{"compound": "monoclinic NbMoGe₄", "space_group": "C2/m", "method": "r2SCAN", "elastic constant (C46) [GPa]": -2.4}
{"compound": "cubic MgHfPtGa", "space_group": "F-43m", "method": "r2SCAN", "elastic constant (C11) [GPa]": 153, "elastic constant (C12) [GPa]": 122, "elastic constant (C44) [GPa]": 64.8}
{"compound": "Y6CN2", "space_group": "C2/m", "method": "r²SCAN+rVV10", "elastic constant (C11) [GPa]": 116, "elastic constant (C12) [GPa]": 35.1, "elastic constant (C13) [GPa]": 57.8, "elastic constant (C22) [GPa]": 181, "elastic constant (C23) [GPa]": 37.2, "elastic constant (C33) [GPa]": 148}
{"compound": "trigonal InSb₂Se₃", "space_group": "P-3m1", "method": "r²SCAN+rVV10", "elastic constant (C11) [GPa]": 77.3, "elastic constant (C12) [GPa]": 43.4, "elastic constant (C13) [GPa]": 21.6, "elastic constant (C33) [GPa]": 25.5, "elastic constant (C44) [GPa]": 8.0, "elastic constant (C14) [GPa]": -3.2}
{"compound": "rhombohedral ScNb₃(PO₄)₆", "space_group": "R3", "method": "r2SCAN", "elastic constant (C11) [GPa]": 149, "elastic constant (C12) [GPa]": 42.3, "elastic constant (C13) [GPa]": 50.0, "elastic constant (C33) [GPa]": 64.9, "elastic constant (C44) [GPa]": 51.6, "elastic constant (C14) [GPa]": -12.0}
{"compound": "monoclinic LaCoN₃", "space_group": "C2/m", "method": "r2SCAN", "elastic constant (C46) [GPa]": -3.1}
{"compound": "monoclinic WTe₃", "space_group": "P2₁/c", "method": "r²SCAN+rVV10", "elastic constant (C44) [GPa]": 32.4, "elastic constant (C55) [GPa]": 25.1, "elastic constant (C66) [GPa]": 14.3, "elastic constant (C15) [GPa]": -10.2, "elastic constant (C25) [GPa]": -13.3, "elastic constant (C35) [GPa]": -24.4}
{"compound": "orthorhombic Ba₃Pd₄Sn₄", "space_group": "Immm", "method": "r2SCAN", "elastic constant (C11) [GPa]": 102, "elastic constant (C12) [GPa]": 34.7, "elastic constant (C13) [GPa]": 56.4, "elastic constant (C22) [GPa]": 75.7, "elastic constant (C23) [GPa]": 45.3, "elastic constant (C33) [GPa]": 93.6}
{"compound": "hexagonal Mg₂RuGa", "space_group": "P6₃/mmc", "method": "r2SCAN", "elastic constant (C11) [GPa]": 168, "elastic constant (C12) [GPa]": 97.2, "elastic constant (C13) [GPa]": 56.1, "elastic constant (C33) [GPa]": 108, "elastic constant (C44) [GPa]": 43.4}
{"compound": "monoclinic SrLaAgS₃", "space_group": "C2/m", "method": "r²SCAN+rVV10", "elastic constant (C44) [GPa]": 37.8, "elastic constant (C55) [GPa]": 26.5, "elastic constant (C66) [GPa]": 22.5, "elastic constant (C15) [GPa]": -0.9, "elastic constant (C25) [GPa]": -3.3, "elastic constant (C35) [GPa]": -4.4}
{"compound": "triclinic AuSbS₂", "space_group": "P-1", "method": "r²SCAN+rVV10", "elastic constant (C44) [GPa]": 13.5, "elastic constant (C55) [GPa]": 8.5, "elastic constant (C66) [GPa]": 32.9, "elastic constant (C14) [GPa]": 9.9, "elastic constant (C15) [GPa]": 13.1, "elastic constant (C16) [GPa]": 23.4}
{"compound": "triclinic ZnAuF₅", "space_group": "P-1", "method": "r2SCAN", "elastic constant (C11) [GPa]": 143, "elastic constant (C12) [GPa]": 22.1, "elastic constant (C13) [GPa]": 33.2, "elastic constant (C22) [GPa]": 38.2, "elastic constant (C23) [GPa]": 28.8, "elastic constant (C33) [GPa]": 69.1}
{"compound": "Nb4Mn2In5", "space_group": "P2/m", "method": "r2SCAN", "elastic constant (C46) [GPa]": 4.4}
{"compound": "monoclinic Ti₂NiAs", "space_group": "P2₁/m", "method": "r2SCAN", "elastic constant (C11) [GPa]": 301, "elastic constant (C12) [GPa]": 107, "elastic constant (C13) [GPa]": 95.0, "elastic constant (C22) [GPa]": 251, "elastic constant (C23) [GPa]": 136, "elastic constant (C33) [GPa]": 213}
{"compound": "Na2ZnCoF6", "space_group": "P21/c", "method": "r²SCAN+U", "elastic constant (C44) [GPa]": 35.5, "elastic constant (C55) [GPa]": 26.9, "elastic constant (C66) [GPa]": 38.9, "elastic constant (C15) [GPa]": 0.5, "elastic constant (C25) [GPa]": 1.5, "elastic constant (C35) [GPa]": -1.8}
{"compound": "orthorhombic SrCaInN", "space_group": "Cmcm", "method": "r2SCAN", "elastic constant (C44) [GPa]": 42.2, "elastic constant (C55) [GPa]": 28.3, "elastic constant (C66) [GPa]": 24.3}
{"compound": "tetragonal Nb₃As", "space_group": "P4₂/n", "method": "r2SCAN", "elastic constant (C11) [GPa]": 258, "elastic constant (C12) [GPa]": 176, "elastic constant (C13) [GPa]": 146, "elastic constant (C33) [GPa]": 274, "elastic constant (C44) [GPa]": 69.7, "elastic constant (C66) [GPa]": 110}
{"compound": "orthorhombic Sr₂Fe(CN)₂", "space_group": "Ibam", "method": "r2SCAN", "elastic constant (C44) [GPa]": 30.6, "elastic constant (C55) [GPa]": 57.6, "elastic constant (C66) [GPa]": 34.0}
{"compound": "monoclinic Co₂CrO₅", "space_group": "C2/c", "method": "r²SCAN+U", "elastic constant (C44) [GPa]": 136, "elastic constant (C55) [GPa]": 156, "elastic constant (C66) [GPa]": 146, "elastic constant (C15) [GPa]": 67.4, "elastic constant (C25) [GPa]": -7.7, "elastic constant (C35) [GPa]": -21.3}
{"compound": "tetragonal Ti₄Fe₅Ga", "space_group": "P4/mmm", "method": "r2SCAN", "elastic constant (C11) [GPa]": 367, "elastic constant (C12) [GPa]": 78.4, "elastic constant (C13) [GPa]": 81.8, "elastic constant (C33) [GPa]": 365, "elastic constant (C44) [GPa]": 92.0, "elastic constant (C66) [GPa]": 105}
{"compound": "monoclinic Y₂RuGa₂", "space_group": "C2/m", "method": "r2SCAN", "elastic constant (C11) [GPa]": 99.2, "elastic constant (C12) [GPa]": 90.7, "elastic constant (C13) [GPa]": 53.9, "elastic constant (C22) [GPa]": 127, "elastic constant (C23) [GPa]": 59.7, "elastic constant (C33) [GPa]": 165}
{"compound": "cubic yttrium ruthenate", "space_group": "Fd-3m", "method": "r2SCAN", "elastic constant (C11) [GPa]": 340, "elastic constant (C12) [GPa]": 142, "elastic constant (C44) [GPa]": 94.9}
{"compound": "orthorhombic LaRhPt₄", "space_group": "Cmmm", "method": "r2SCAN", "elastic constant (C44) [GPa]": 80.1, "elastic constant (C55) [GPa]": 73.5, "elastic constant (C66) [GPa]": 71.8}
{"compound": "monoclinic Ba₂Y(BO₃)₂Cl", "space_group": "P2₁/m", "method": "r2SCAN", "elastic constant (C46) [GPa]": -18.1}
{"compound": "triclinic LiPdCl₄", "space_group": "P-1", "method": "r²SCAN+rVV10", "elastic constant (C11) [GPa]": 66.7, "elastic constant (C12) [GPa]": 12.9, "elastic constant (C13) [GPa]": 11.9, "elastic constant (C22) [GPa]": 53.5, "elastic constant (C23) [GPa]": 8.8, "elastic constant (C33) [GPa]": 29.3}
{"compound": "Ni3Bi2Se2", "space_group": "C2/m", "method": "r2SCAN", "elastic constant (C11) [GPa]": 102, "elastic constant (C12) [GPa]": 54.6, "elastic constant (C13) [GPa]": 48.7, "elastic constant (C22) [GPa]": 105, "elastic constant (C23) [GPa]": 37.4, "elastic constant (C33) [GPa]": 97.5}
{"compound": "trigonal ZnN₂F₂", "space_group": "P-3m1", "method": "r²SCAN+rVV10", "elastic constant (C11) [GPa]": 91.4, "elastic constant (C12) [GPa]": 37.9, "elastic constant (C13) [GPa]": 11.5, "elastic constant (C33) [GPa]": 23.2, "elastic constant (C44) [GPa]": 1.8, "elastic constant (C14) [GPa]": 0.5}
{"compound": "orthorhombic Ca₃BiTe", "space_group": "Cmce", "method": "r²SCAN+rVV10", "elastic constant (C44) [GPa]": 27.2, "elastic constant (C55) [GPa]": 28.0, "elastic constant (C66) [GPa]": 23.9}
{"compound": "β-Sr₂GeN₂", "method": "r2SCAN", "elastic constant (C11) [GPa]": 114, "elastic constant (C12) [GPa]": 42.4, "elastic constant (C13) [GPa]": 31.2, "elastic constant (C22) [GPa]": 141, "elastic constant (C23) [GPa]": 41.7, "elastic constant (C33) [GPa]": 123}
{"compound": "C14H26N4", "space_group": "P-1", "method": "r²SCAN+rVV10", "elastic constant (C44) [GPa]": 5.4, "elastic constant (C55) [GPa]": 5.7, "elastic constant (C66) [GPa]": 5.3, "elastic constant (C14) [GPa]": -2.0, "elastic constant (C15) [GPa]": -0.4, "elastic constant (C16) [GPa]": 0.4}
{"compound": "orthorhombic Sr₂AlSbTe₅", "space_group": "Cmc2₁", "method": "r²SCAN+rVV10", "elastic constant (C11) [GPa]": 75.0, "elastic constant (C12) [GPa]": 19.5, "elastic constant (C13) [GPa]": 28.7, "elastic constant (C22) [GPa]": 50.3, "elastic constant (C23) [GPa]": 30.4, "elastic constant (C33) [GPa]": 47.3}
{"compound": "monoclinic Y₄Rh₄Ga", "space_group": "C2/m", "method": "r2SCAN", "elastic constant (C11) [GPa]": 138, "elastic constant (C12) [GPa]": 85.7, "elastic constant (C13) [GPa]": 92.2, "elastic constant (C22) [GPa]": 152, "elastic constant (C23) [GPa]": 93.8, "elastic constant (C33) [GPa]": 129}